First-principles data

DFT-PBEsol run on Rb2K2BeAsP (space group R3m), -3% uniaxial strain along [11-20] (remark: doubtful) finished: low-frequency dielectric constant = 8.4
DFT-PBEsol run on NaCl (space group P42/mnm) finished: low-frequency dielectric constant = 3.7; vs measured: NaCl (rock-salt, Fm-3m): static permittivity 5.62
DFT-r2SCAN run on rhombohedral RbClF2 (space group R-3m), same cell size and shape as CsClF2 finished: low-frequency dielectric constant = 7.7
DFT-PBEsol run on scheelite-type SrMoO4 (space group I41/a) finished: low-frequency dielectric constant = 10.0; vs measured: static permittivity 9.49 (ceramic, microwave frequency)
DFT-PBEsol run on triclinic PbB2ZrSO5 (space group P1) finished: low-frequency dielectric constant = 19.4
DFT-r2SCAN run on wurtz-kesterite Cu2ZnSiS4, +2.4% biaxial strain parallel to (100), zero out-of-plane strain finished: low-frequency dielectric constant = 9.2
r2SCAN+D4 run on ZnAlBO4 (space group I-4), +0.8% biaxial strain in the (001) plane finished: low-frequency dielectric constant = 6.8
DFT-r2SCAN run on monoclinic GeN3Cl (space group P21/m) (remark: doubtful: it relaxed to a cell whose proportions differ from the given one's by over 8%) finished: low-frequency dielectric constant = 11.8